We ran WC on FeCo₃Ga₂ (space group Cmmm, No. 65) and found that its density of states within about 0.4 eV of the Fermi energy is 0.585 states/eV per atom, its spin polarization near the Fermi level is -1.81 % and its largest on-site spin moment is 2.841 Bohr magnetons.

When ordered Ba₀.₅Sr₀.₅ZrAs₂ (space group P6̄m2, No. 187) (superlattice period 1 + 1) is calculated with HSE06 hybrid DFT, the density of states within about 0.4 eV of the Fermi energy is 0.123 states/eV per atom.

When MnFeCo (space group Cmmm, No. 65) (superlattice period 1 + 1) is calculated with SCAN, the density of states within about 0.4 eV of the Fermi energy is 0.594 states/eV per atom, the spin polarization near the Fermi level is 6.70 % and the largest on-site spin moment is 2.888 Bohr magnetons.

When ordered Sr₁.₅Ca₁.₅Zn (space group Pmmm, No. 47) (superlattice period 1 + 1) is calculated with DFT (PBEsol), the density of states within about 0.4 eV of the Fermi energy is 0.969 states/eV per atom.

We ran PBEsol+SOC on Zr2Sc2Co3Ga (space group P4mm) (2 + 2 superlattice) and found that its density of states within about 0.4 eV of the Fermi energy is 0.682 states/eV per atom, its largest on-site spin moment is 0.840 Bohr magnetons and its maximum magnitude of the site-projected orbital moment is 0.041 Bohr magnetons.

When Ni₂Sn₂Al (space group P3̄m1, No. 164) is calculated with r2SCAN-L, the density of states within about 0.4 eV of the Fermi energy is 0.467 states/eV per atom.

We ran r2SCAN meta-GGA on La2AuZnSi2 (space group P-6m2) and found that its density of states within about 0.4 eV of the Fermi energy is 0.619 states/eV per atom.

We ran DFT (PBEsol) on CaCoAuSiGe (space group Imm2, No. 44) (superlattice period 3 + 3) and found that its density of states within about 0.4 eV of the Fermi energy is 0.580 states/eV per atom, its spin polarization near the Fermi level is -16.34 % and its largest on-site spin moment is 1.101 Bohr magnetons.